Calculated properties

At the r2SCAN+rVV10 with PBEsol's Born charges and ε∞ level, rutile TiO2 ((100) film at +0.5% biaxial strain, space group Pnnm, the ideal rutile cell's axes, single domain at 0 K and fixed strain) (remark: this method missed its lab check; undoped rutile TiO2 comes out much too soft) shows an out-of-plane dielectric constant between fields of ±1 MV/cm of 222, a P(1 MV/cm) − P(0) along the film normal of 19.58 μC/cm2 and an electrostatic energy density stored at 1 MV/cm along the film normal of 8.34 J/cm³.
At the DFT (PBEsol) level, Ba-substituted perovskite SrTiO3 (4 Ba on Sr sites per 8 formula units) (one quasi-random cell, (001) film at -3% biaxial strain, space group P42mc, pseudocubic axes a ≤ b, single domain at 0 K and fixed strain) (remark: the same calculation in r2SCAN+rVV10 missed its lab check; for one orientation of the dopants; the cell is polar, so this may be a frozen ferroelectric's response; omits the quantum motion that keeps real SrTiO3 non-polar) shows an out-of-plane dielectric constant between fields of ±1 MV/cm of 23.0, an induced out-of-plane polarisation at a field of 1 MV/cm, in the stiffer sense of 1.90 μC/cm2 and an ESD (1 MV/cm, field normal to film, stiffer sense) of 0.94 J/cm³.
At the DFT (PBEsol) level, anatase TiO2 co-doped with 1 Er and 1 Ta on Ti sites per 8 formula units (lowest arrangement found, stress-free, space group P1, the ideal anatase cell's axes a ≤ b, single domain at 0 K and fixed strain) (remark: the same calculation in r2SCAN+rVV10 missed its lab check; seems to include a switch that may be irreversible; the cell is polar, so this may be a frozen ferroelectric's response) shows a large-signal permittivity along b over ±1 MV/cm of 100, a P_ind along b (E = 1 MV/cm, stiffer sense) of 4.99 μC/cm2, an energy stored per unit volume in a 1 MV/cm field along the stiffer of the ±b directions of 2.39 J/cm³, a change in polarization on applying 1 MV/cm along the softer of the ±b directions of 12.60 μC/cm2 and an energy stored per unit volume in a 1 MV/cm field along the softer of the ±b directions of 2.57 J/cm³.
According to DFT (PBEsol), perovskite-phase BaTiO3 with Ga occupying 1 of the Ti sites and F occupying 1 of the O sites in 8 formula units (lowest arrangement found, stress-free, space group Cm, pseudocubic axes a ≤ b ≤ c, single domain at 0 K and fixed strain) (remark: the same calculation in r2SCAN+rVV10 missed its lab check; seems to include a switch that may be irreversible; the cell is polar, so this may be a frozen ferroelectric's response) has a large-signal permittivity along b over ±1 MV/cm of 179, a P_ind along b (E = 1 MV/cm, stiffer sense) of 6.60 μC/cm2, an energy stored per unit volume in a 1 MV/cm field along the stiffer of the ±b directions of 2.82 J/cm³, a change in polarization on applying 1 MV/cm along the softer of the ±b directions of 24.99 μC/cm2 and an energy stored per unit volume in a 1 MV/cm field along the softer of the ±b directions of 3.70 J/cm³.
According to r2SCAN+rVV10 with PBEsol's Born charges and ε∞, anatase TiO2:Mg,F (1 Mg replacing Ti, 2 F replacing O, 16-formula-unit cell) (lowest arrangement found, stress-free, space group C2, the ideal anatase cell's axes a ≤ b, single domain at 0 K and fixed strain) (remark: this method missed its lab check) has a large-signal permittivity along b over ±1 MV/cm of 55.3, a P_ind along b (E = 1 MV/cm, stiffer sense) of 4.74 μC/cm2, an energy stored per unit volume in a 1 MV/cm field along the stiffer of the ±b directions of 2.34 J/cm³, a change in polarization on applying 1 MV/cm along the softer of the ±b directions of 4.87 μC/cm2 and an energy stored per unit volume in a 1 MV/cm field along the softer of the ±b directions of 2.41 J/cm³.
At the r2SCAN+rVV10 with PBEsol's Born charges and ε∞ level, TiO2 (anatase, 8 f.u. cell, 3 Zr in place of Ti) (one quasi-random cell, stress-free, space group P2, the ideal anatase cell's axes a ≤ b, single domain at 0 K and fixed strain) (remark: this method missed its lab check; seems to include a switch that may be irreversible; the cell is polar, so this may be a frozen ferroelectric's response) shows a large-signal permittivity along b over ±1 MV/cm of 77.7, a P_ind along b (E = 1 MV/cm, stiffer sense) of 4.74 μC/cm2, an energy stored per unit volume in a 1 MV/cm field along the stiffer of the ±b directions of 1.96 J/cm³, a change in polarization on applying 1 MV/cm along the softer of the ±b directions of 8.84 μC/cm2 and an energy stored per unit volume in a 1 MV/cm field along the softer of the ±b directions of 2.73 J/cm³.
At the DFT-LDA level, rutile TiO2 with 2 Al for Ti and 1 O vacancy in 16 formula units (lowest arrangement found, (101) film strained 50% of the way to the lattice of IrO2, space group Cm, the ideal rutile cell's axes, single domain at 0 K and fixed strain) (remark: the same calculation in r2SCAN+rVV10 missed its lab check; the rutile cell can't hold a distortion that may lower it; functionals give different space groups; for one orientation of the dopants; the cell is polar, so this may be a frozen ferroelectric's response; undoped rutile TiO2 comes out much too soft) shows an out-of-plane dielectric constant between fields of ±1 MV/cm of 171, an induced out-of-plane polarisation at a field of 1 MV/cm, in the stiffer sense of 14.85 μC/cm2 and an ESD (1 MV/cm, field normal to film, stiffer sense) of 6.01 J/cm³.
According to r2SCAN+rVV10 with PBEsol's Born charges and ε∞, Y-doped anatase TiO2 with 4 Y substituting for Ti and 2 oxygen vacancies per 8 formula units (lowest arrangement found, stress-free, space group C2/c, the ideal anatase cell's axes a ≤ b, single domain at 0 K and fixed strain) (remark: this method missed its lab check; the anatase cell is probably only metastable; the anatase cell is partly reconstructed) has a large-signal permittivity along b over ±1 MV/cm of 15.7, an induced polarization ΔP along b at E = 1 MV/cm of 1.30 μC/cm2 and a stored energy density at 1 MV/cm along the b axis of 0.65 J/cm³.
At the r2SCAN+rVV10 with PBEsol's Born charges and ε∞ level, perovskite BaTiO3 with 1 Si for Ti in 8 formula units (stress-free, space group Cm, pseudocubic axes a ≤ b ≤ c, single domain at 0 K and fixed strain) (remark: this method missed its lab check; functionals give different space groups; seems to include a switch that may be irreversible; the cell is polar, so this may be a frozen ferroelectric's response) shows a large-signal permittivity along b over ±1 MV/cm of 149, a P_ind along b (E = 1 MV/cm, stiffer sense) of 9.32 μC/cm2, an energy stored per unit volume in a 1 MV/cm field along the stiffer of the ±b directions of 1.29 J/cm³, a change in polarization on applying 1 MV/cm along the softer of the ±b directions of 16.95 μC/cm2 and an energy stored per unit volume in a 1 MV/cm field along the softer of the ±b directions of 6.51 J/cm³.
At the DFT (PBEsol) level, a perovskite BaTiO3 supercell of 8 formula units with 1 O replaced by N and another 1 by F (lowest arrangement found, stress-free, space group Cm, pseudocubic axes a ≤ b ≤ c, single domain at 0 K and fixed strain) (remark: the same calculation in r2SCAN+rVV10 missed its lab check; seems to include a switch that may be irreversible; the cell is polar, so this may be a frozen ferroelectric's response) shows a large-signal permittivity along b over ±1 MV/cm of 217, a P_ind along b (E = 1 MV/cm, stiffer sense) of 7.80 μC/cm2, an energy stored per unit volume in a 1 MV/cm field along the stiffer of the ±b directions of 3.30 J/cm³, a change in polarization on applying 1 MV/cm along the softer of the ±b directions of 30.40 μC/cm2 and an energy stored per unit volume in a 1 MV/cm field along the softer of the ±b directions of 4.34 J/cm³.
At the DFT-LDA level, TiO2 in the rutile structure with Mg on 1 of the Ti sites and H on 2 of the interstitial sites in 16 formula units (lowest arrangement found, stress-free, space group P-1, the ideal rutile cell's axes a ≤ b, single domain at 0 K and fixed strain) (remark: the same calculation in r2SCAN+rVV10 missed its lab check; the rutile cell can't hold a distortion that may lower it; functionals disagree on whether it's polar; undoped rutile TiO2 comes out much too soft) shows a c-axis large-signal dielectric constant κ for a ±1 MV/cm field swing of 183, a P_ind along c (E = 1 MV/cm) of 16.12 μC/cm2 and a c-axis energy storage density (ESD) at 1 MV/cm of 7.52 J/cm³.
At the DFT-LDA level, the rutile phase of TiO2 ((001) film strained 25% of the way to the lattice of MoO2, space group I212121, the ideal rutile cell's axes a ≤ b, single domain at 0 K and fixed strain) (remark: the same calculation in r2SCAN+rVV10 missed its lab check; its symmetry isn't settled; undoped rutile TiO2 comes out much too soft) shows an out-of-plane dielectric constant between fields of ±1 MV/cm of 357, a P(1 MV/cm) − P(0) along the film normal of 31.53 μC/cm2 and an electrostatic energy density stored at 1 MV/cm along the film normal of 12.27 J/cm³.